Calculations on a substitutional chlorine impurity at the oxygen site adjacent to a substitutional gallium impurity at the aluminum site in corundum (aluminum(III) oxide) (in its lowest form at each charge) with DD-r2SCAN (remark: the supercell may bias an open shell's anisotropy; not checked against measurements) yield a lowest eigenvalue of the elastic dipole tensor in charge state +2, with the Fermi level at the VBM (positive for lattice expansion) of 19.1 eV, an elastic dipole tensor, middle principal component, q = +2, E_F at VBM, positive if the defect expands the lattice of 23.6 eV and a largest principal value of the elastic dipole tensor in charge state +2 with the Fermi level at the VBM (positive for lattice expansion) of 42.4 eV.

Calculations on interstitial H in amorphous In-Ta oxide (In:Ta = 5:1) (mean over sites) with HISS (remark: a learned potential made the glass; not checked against measurements; some of its traps are shallow in r2SCAN, and may ionise in a larger cell) yield an energy of a hydroxyl group with two neighbouring trapped electrons, referenced to the hydride (net charge -1) of -0.43 eV.

With rev-vdW-DF2, we obtain for the reaction MoCp2Cl2* + B* → MoCp2Cl* + BCl* on Mo(110) (remark: the barrier may be far too high, as the path may not begin at the reactant's lowest pose) a r(Mo···Cl) of the scissile bond in the transition structure of 2.69 Å, a rigid-slab imaginary frequency at the first-order saddle point, given as a positive number of 130 cm^-1, a transition-state net Bader charge of the adsorbate of -1.79 e and an E_ZPE(TS) − E_ZPE(IS) of 0.03 eV.

With r2SCAN, we obtain for a Ga atom (bonded to 5 O; 3.47 Å from the defect) at an O vacancy holding one H (charge -1; as H on metal; the missing O was bonded to 3 In and 1 Ga; nearest metals In at 1.9 Å, Ga at 2.1 Å, In at 2.1 Å, In at 2.6 Å and In at 3.3 Å) in amorphous In-Ga oxide (In:Ga = 2:1) (remark: not checked against measurements; a learned potential made the glass; the structure isn't a minimum in HSE06; it may ionize in a larger cell; metals trap two of the electrons, and in HSE06 such forms are almost never as stable as charge +1; without the cell's charged background, about 0.2 eV higher per unit of positive charge; with the core hole its sign may differ) an initial-state Ga 1s binding energy relative to the average for gallium in the defect-free film of -0.02 eV and an initial-state chemical shift of the Ga 1s XPS binding energy from the same atom's defect-free value of 0.18 eV.

Calculations on a surface O atom (bonded to Zn, and to In of the adsorbate; accepting an H bond from O; 0.6 Å above the adsorbate-free surface's top heavy atom) beside the adsorbed product of the step O-In(NMe2)2* + H2O → O-In(NMe2)(OH)* + HNMe2 (earlier: In(NMe2)3 monomer binds at O-H and loses NMe2 as HNMe2) on hydroxylated wurtzite ZnO(0001), with 5.6 bridging OH per nm² (coverage 0.92 per nm²) with HSE06 ΔSCF on r2SCAN+rVV10 geometries (remark: its lab check passed, but had no case like this; the slab has an unscreened polarization field; the slab's own field lowers the top's lines by roughly 0.2 eV against the substrate's; the product may have lower forms) yield a binding energy E_b of the oxygen 1s level with respect to the vacuum level of the surface without adsorbates (calibrated to one measured line) of 531.86 eV and a binding energy offset of the oxygen 1s photoemission peak from the substrate's own peak of -1.25 eV.

Calculations on the reaction of gaseous SiH(N(CH3)2)3 with Si2H6 to give SiH2(N(CH3)2)2 and CH3N(CH3)SiH2SiH3 with transition-state theory with Eckart tunneling on PBE0-D3(BJ)//ωB97X-D3(BJ) (remark: not checked against measurements) yield a log₁₀ of the second-order rate constant (cm³ molecule⁻¹ s⁻¹) in the infinite-pressure limit at 100 °C of -28.1, a log₁₀ of the second-order rate constant (cm³ molecule⁻¹ s⁻¹) in the infinite-pressure limit at 200 °C of -25.5, a log₁₀ of the second-order rate constant (cm³ molecule⁻¹ s⁻¹) in the infinite-pressure limit at 300 °C of -23.7 and a log₁₀ of the second-order rate constant (cm³ molecule⁻¹ s⁻¹) in the infinite-pressure limit at 400 °C of -22.5.

With HSE06, we obtain for a substitutional vanadium impurity at the titanium site in rutile titanium(IV) oxide (P4_2/mnm, No. 136) (charge -1, spin 1, about D2h symmetry, nucleus: V with 6 O at 2.00 to 2.01 Å, part of the defect and with the most spin) a net unpaired spin inside the atomic Voronoi polyhedron of 1.805 electrons, a s-orbital spin population in the atom's PAW sphere of 0.011 electrons, a PAW-sphere p spin population of the atom of 0.013 electrons and a N_d↑ − N_d↓ in the atom's PAW sphere of 1.779 electrons.

Calculations on a substitutional technetium impurity at the magnesium site in magnesium monoxide (net spin 1 μB at charge 0 and 0 μB at charge -1) with HISS (remark: such values missed their lab check) yield a classical (Franck-Condon) emission energy for radiative electron capture at charge 0 of 0.57 eV, a vertical photoionization energy for electron emission from charge state -1 of 3.07 eV, an E_em^vert (h⁺ capture, initial q = -1) of 4.74 eV and a vertical excitation energy from the VBM to the defect level, initial charge state 0 of 7.24 eV.

Calculations on a C atom (bonded to O and 2 C; one of 2 alike) of intact adsorbed acetylacetone (enol) on AlN(0001) with a 3:4 ratio of adsorbed F to top-layer Al (coverage 1.00 per nm²) with r2SCAN ΔSCF on r2SCAN+rVV10 geometries (remark: not checked against measurements; the slab has an unscreened polarization field; a bond of the surface opens; less sure, as electrons probably drifted into a level that the hole pulls down) yield a core-level C 1s binding-energy shift relative to C bonded to O and 2 C in gaseous Hacac, C-O 1.25 Å, C-C 1.43 to 1.50 Å of 0.84 eV and a final-state (screening) part of the C 1s shift (relative to C bonded to O and 2 C in gaseous Hacac, C-O 1.25 Å, C-C 1.43 to 1.50 Å) of -1.28 eV.

Calculations on a single W adatom at a close-packed step on vicinal Ir(100) with transition-state theory on RPBE with r2SCAN+rVV10's prefactor (remark: the same calculation in r2SCAN+rVV10 missed its lab check on barriers; the adatom is metastable, as it's lower once it enters or rearranges the surface; the prefactor is assumed, and may be tenfold off) yield a per-path rate constant for interlayer exchange down the step at 25 °C of 1.2e-05 s⁻¹, a per-path rate constant for interlayer exchange down the step at 100 °C of 0.037 s⁻¹, a per-path rate constant for interlayer exchange down the step at 250 °C of 330 s⁻¹ and a per-path rate constant for interlayer exchange down the step at 400 °C of 53000 s⁻¹.

With RPBE//r2SCAN+rVV10, we obtain for the reaction Sn-O-H* + InMe3 → Sn-O-InMe2* + CH4 (next cycle's ligand exchange; following O-H* + SnCl4 → O-SnCl3* + HCl and then O-SnCl3* + H2O → O-SnCl2(OH)* + HCl and then O-SnCl2(OH)* + H2O → O-SnCl(OH)2* + HCl and then O-SnCl(OH)2* + H2O → O-Sn(OH)3* + HCl; the grafted Sn is bonded to one O and one OH of the surface) on α-cristobalite SiO2(101) at a hydroxyl coverage of 4.9 nm⁻² (one OH per silanol Si) (1.63 nm² cell) (remark: not checked against measurements; the starting surface has a lower form) a reactant E_ad (negative for exothermic adsorption) of 0.16 eV.

Calculations on the reaction OH* + MeOH → OMe* + H2O (surface group's replacement) on hydroxylated m-HfO2(-111) slab carrying 2.3 terminal OH and 2.3 bridging OH groups per square nanometre (1.31 nm² cell) with HSE06-D3(BJ)//r2SCAN+rVV10 (remark: not checked against measurements; the barrier may be largely the molecule's release from another site) yield a reaction barrier with respect to the adsorbed initial state of 0.43 eV, an energy of the activated complex with the isolated reactants taken as zero of -0.97 eV, a reverse activation energy relative to the adsorbed products of 0.05 eV and an overall barrier E_b (biggest climb from any state to a downstream state, up to and including desorption) of 1.41 eV.

Calculations on the transition state for the gas-phase ligand-exchange reaction RhCl3 + SiH2Cl2 → RhHCl2 + SiHCl3 (singlet path) with ωB97X-D3(BJ) yield a bond-breaking Rh···Cl distance of 2.30 Å, a Mayer bond order of the scissile rhodium–chlorine bond of 0.85, a bond-breaking Si···H distance of 2.00 Å, a Mayer bond order of the scissile silicon–hydrogen bond of 0.22, a r_Rh–H (forming bond) of 1.52 Å and a BO_Mayer(Rh–H) of the forming bond of 0.70.

With rev-vdW-DF2, we obtain for the band of the wag of BH2 bonded to Ge (one mode per cell) at the reacting site after the step BH3(g) → BH2* + H* (at two bonded surface atoms (bare Ge and bare Ge)) on Si(110) surface with all other sites capped by H (1.3 nm² cell) (remark: not checked against measurements; the product may have lower forms) an IR intensity per cell from the dynamic dipole normal to the surface of 2.4 km/mol.

Calculations on free-standing 2H-phase WTe2 monolayer with one Te atom replaced by OH with HSE06 (remark: the same atoms are lower as another defect; such values missed their lab check) yield a transition level ε(1+/0) measured from the VBM of 0.62 eV, a transition level ε(1+/0) measured down from the CBM of 0.90 eV and a (+1/0) transition level referenced to vacuum of -4.37 eV.

With PBE0-D3(BJ) on r2SCAN+rVV10 geometries, we obtain for one H2 molecule in amorphous Y2O3 (at one cell's bottleneck, in a ring of 4 Y and 4 O atoms, centred 1.95 Å from the nearest atom of the undisturbed glass, closest contact H to O 1.77 Å) (remark: not checked against measurements; a learned potential made the glass; for the intact gas, which may also react with the glass) a permeation barrier (highest point on the lowest-barrier path through the glass, relative to the free gas) of 0.54 eV and an energy barrier for diffusion along the easiest path through the glass (highest point minus lowest-energy site) of 0.56 eV.

Calculations on the first transition state in the aqueous cleavage of the Si-O bond of SiF3-OTi(OH)3 (a cluster model of a silicate of Ti) by water (3 further explicit waters, in pure water, associative path; at this point: Si-O forms and H transfer) with B3LYP-D4/C-PCM yield an internuclear distance of the scissile Si–O bond to the leaving group of 1.617 Å, an imaginary frequency magnitude of 577 cm^-1, a length of the partially formed Si-O bond of 1.892 Å and an angle of the bond being formed to the leaving-group bond of 89 degrees.

Calculations on the reaction CH2NH* → CH2N* + H* on Al-terminated NiAl(100) with optB88-vdW//rev-vdW-DF2 (remark: the same calculation in rev-vdW-DF2 missed its lab check) yield an E_TS − E_IS, with the adsorbed reactant as initial state of 1.82 eV and an E_TS relative to the gas-phase reactant of -1.07 eV.

Calculations on B on N's site next to O on N's site in h-BN (P63/mmc) (at the measured lattice, charge 0, spin 1/2, about C1 symmetry, nucleus: N with 3 B at 1.44 to 1.45 Å, 3.27 Å from the atom with the most spin, the lower in isotropic coupling's size of 2 such) with DD-PBE0 on HSE06 geometries yield a ¹⁴N isotropic hyperfine coupling constant of 3.12 MHz, a ¹⁴N anisotropic hyperfine constant b (A∥ = a + 2b) of 0.78 MHz, a ¹⁴N nuclear quadrupole coupling constant of -0.13 MHz and a net unpaired spin inside the atomic Voronoi polyhedron of 0.016 electrons.

Calculations on an O atom (bonded to 4 In; to 3 In without the defect; 3.19 Å from the defect) at an O vacancy holding one H (charge +1; as H on metal; the missing O was bonded to 3 In; nearest metals In at 2.1 Å, In at 2.2 Å, In at 2.3 Å, In at 3.1 Å and In at 3.2 Å) in amorphous In2O3 with HSE06 on r2SCAN geometries (remark: such values missed their lab check; a learned potential made the glass; the sign means little, as η is near 1) yield a nuclear quadrupole coupling constant C_Q of ¹⁷O of 2.28 MHz.

With PBEsol on r2SCAN+rVV10 geometries, we obtain for free-standing TiO2 in the rutile structure (P42/mnm, (110) slab, thickness = 6 cation layers) (2×1 cell, bare, doped with 1 La for Ti and 1 F for O per 38 Å² cell, dopants in the second cation layer) (remark: the same calculation in r2SCAN+rVV10 missed its lab check) an E_seg(La) relative to mid-slab sites (negative if the segregated site is preferred) of -0.488 eV per La.

Calculations on a substitutional bismuth impurity at the aluminum site in rhombohedral lanthanum aluminium oxide (net spin 1 μB at charge +1 and 0 μB at charge 0) with DD-r2SCAN (remark: one charge is never the lowest (negative U)) yield a transition level ε(1+/0) measured from the VBM of 3.37 eV and a transition level ε(1+/0) measured down from the CBM of 2.87 eV.

Calculations on elimination of the cyclopentadienyl ligand from surface-bound Al(CH3CH(CH2)CH3)2(cyclopentadienyl), leaving Al(CH3CH(CH2)CH3)2* and cyclopentadienyl* on the Al-terminated (10-11) face of Ni2Al3 with rev-vdW-DF2 (remark: this method missed its lab check) yield an E_TS relative to the gas-phase reactant of -1.81 eV.

Calculations on the reaction RuCl2(CO)3* → RuCl2(CO)2* + CO* on Ru/Si-terminated CsCl-type RuSi(110) precovered with 10.3 H per nm² (0.97 nm² cell) with harmonic transition-state theory on rev-vdW-DF2 (remark: this method missed its lab check on clean surfaces' barriers; may be too fast, as any rise to the separated fragments isn't counted) yield a 200 °C forward rate constant, log10(k/s⁻¹) of 7.8, a 300 °C forward rate constant, log10(k/s⁻¹) of 8.6, a 400 °C forward rate constant, log10(k/s⁻¹) of 9.2 and a log10 of the probability of reaction per impinging gas molecule at 300 °C, provided the layer does not block it of 0.0.

With r2SCAN+rVV10, we obtain for cation-codoped polar orthorhombic HfO2 containing Ca (3.12% of cation sites) and Mo (3.12% of cation sites) (stress-free, one quasi-random Hf30CaMoO64 cell, uniform polarization reversal with the polar and spacer layers swapping roles) (remark: not checked against measurements; another path to the same state is lower) an activation barrier for ferroelectric switching of 76.0 meV per formula unit.

With TASK, we obtain for interstitial H near the interface of HfO2 on Ge(001) (0.1 Å into the Ge from interface 2, the lower (001) face of Ge against HfO2, bonded to 1 O at charge +1, bonded to 1 O at charge -1) (remark: one site in one model; one charge is only metastable; includes a wider rearrangement of the stack; the H stays a proton, with its electrons on the stack's own atoms; its depth differs with its charge; the same calculation in HSE06 missed its lab check) an E_t − E_v (+1/0), Ge of 2.74 eV and an E_t − E_v (+1/-1), Ge of 1.59 eV.

Calculations on a substitutional aluminum impurity at the zirconium site adjacent to a substitutional nitrogen impurity at the oxygen site in monoclinic zirconium(IV) oxide (P2_1/c, No. 14) (charge +1, spin 1/2, on the O site with 3 Zr at a mean 2.09 Å, about C1 symmetry, nucleus: N with 1 O at 1.39 Å, 1 Al at 1.93 Å and 1 Zr at 2.24 Å, part of the defect and with the most spin) with r2SCAN on HSE06 geometries (remark: this charge is never the stable one) yield a ¹⁴N nuclear quadrupole coupling constant of -6.50 MHz and a net unpaired spin inside the atomic Voronoi polyhedron of 0.778 electrons.

Calculations on the aqueous cleavage of the Si-O bond of Si(OH)F2-OSiH3 (a cluster model of SiO2) by acid hydrolysis with H3O⁺ (1 further explicit water, etchant at 1 mol/L, associative path) with r2SCAN-D4/SMD//B3LYP-D4 (remark: this method missed its lab check; with so few waters the separated reactants lie too high, so the etchant seems too reactive) yield a free energy of the pre-reaction complex with respect to the isolated reactants at 25 °C of 30.4 kJ/mol, a Gibbs free energy of the first transition state (Si-O bond formation) relative to the separated reactants at 25 °C of 63.9 kJ/mol, a Gibbs free energy at 25 °C of adduct intermediate Int1 referenced to the infinitely separated reactants of 59.4 kJ/mol, a ΔG of TS2 vs. separated reactants (H transfer, 25 °C) of 104.1 kJ/mol, a G_rel of intermediate 2 (adduct, 25 °C, reference: reactants at infinite separation) of 85.9 kJ/mol and a free energy of the third transition state (Si-O bond breaking with hydrogen transfer) with respect to the isolated reactants at 25 °C of 82.6 kJ/mol.

With ωB97X-D3(BJ), we obtain for an intermediate of the gas-phase ligand exchange Ru(EtCp)(dmpd) + AlCl3 → Ru(dmpd)Cl + Al(EtCp)Cl2 (singlet, with both the old and the new bonds; dmpd: 2,4-dimethylpentadienyl) a relative entropy at 298 K and 1 bar (vs. separated reactants) of -188.2 J/(mol K), a Ru–Cl bond length (additional bond between the reactants) of 2.60 Å, a Ru-Cl Mayer bond order (extra bond between the reactants) of 0.38 and a Σq_Hirshfeld (atoms of reactant 1) of 0.17 e.

Calculations on the ligand redistribution Co(CH2CHCH2)(CO)3(g) + AlI3(g) → CoI(CO)3(g) + Al(CH2CHCH2)I2(g) with collision-limit rate theory on PW6B95-D3(BJ)//ωB97X-D3(BJ) (remark: not checked against measurements; no saddle was found, and the real rate may be far lower; needs a change of spin, so may be far slower; another path, which needs no crossing of spins, may set the rate) yield a log10 of the upper limit to the high-pressure rate constant (cm³ molecule⁻¹ s⁻¹) for the triplet pathway at 100 °C of -10.1, a log10 of the upper limit to the high-pressure rate constant (cm³ molecule⁻¹ s⁻¹) for the triplet pathway at 200 °C of -9.8, a log10 of the upper limit to the high-pressure rate constant (cm³ molecule⁻¹ s⁻¹) for the triplet pathway at 300 °C of -9.7 and a log10 of the upper limit to the high-pressure rate constant (cm³ molecule⁻¹ s⁻¹) for the triplet pathway at 400 °C of -9.6.

Calculations on an interface-adjacent H interstitial in the Al2O3/Al0.25Ga0.75N(0001) heterostructure (4.6 Å into the amorphous Al2O3 from interface 2, the N face, (000-1), of Al0.25Ga0.75N against Al2O3, bonded to 1 O at charge +1, bonded to 1 Al at charge -1) with HSE06 (remark: one site in one model; this method missed its lab check) yield an isotropic part of the 1H hyperfine tensor at the atom with the largest spin, charge state 0 of 1235.9 MHz.

Calculations on the Rh(cod)(Cp)* → Rh(cyclo-CCHCHCHCH)(cod)* + H* step on Rh(211) (cod: 1,5-cyclooctadiene) with harmonic transition-state theory on r2SCAN+rVV10//rev-vdW-DF2 (remark: the same calculation in rev-vdW-DF2 missed its lab check on barriers; an adsorbate's ring lies on the surface, and has nearly left its metal; the slab's lower magnetic state isn't used) yield a 200 °C forward rate constant, log10(k/s⁻¹) of 10.7, a 300 °C forward rate constant, log10(k/s⁻¹) of 11.1, a 400 °C forward rate constant, log10(k/s⁻¹) of 11.5 and a 300 °C reverse rate constant per site at unit coverages, log10(k/s⁻¹) of -0.6.